{"compound": "intermetallic YPtAl6", "space_group": "P4/mmm", "method": "DFT (r2SCAN)", "Fermi-level density of states [per eV per atom]": 0.20}
{"compound": "intermetallic BaCaLa2Ir", "space_group": "P4/mmm", "method": "DFT (r2SCAN)", "Fermi-level density of states [per eV per atom]": 0.73}
{"compound": "BaTiIr", "space_group": "P4/nmm", "method": "DFT (r2SCAN)", "Fermi-level density of states [per eV per atom]": 0.91}
{"compound": "strontium antimonide SrSb", "space_group": "P63/mmc", "method": "r2SCAN+rVV10", "Fermi-level density of states [per eV per atom]": 0.25}
{"compound": "CsEuF3", "space_group": "Pm-3m", "method": "DFT (r2SCAN)", "Fermi-level density of states [per eV per atom]": 0.13}
{"compound": "cobalt titanium telluride CoTi3Te6", "space_group": "R-3", "method": "DFT (r2SCAN)", "Fermi-level density of states [per eV per atom]": 0.49}
{"compound": "Y4Rh3Ga16", "space_group": "P4/mmm", "method": "DFT (r2SCAN)", "Fermi-level density of states [per eV per atom]": 0.16}
{"compound": "lanthanum osmium rhodium chloride La4OsRhCl2", "space_group": "P2/m", "method": "r2SCAN+rVV10", "Fermi-level density of states [per eV per atom]": 0.40}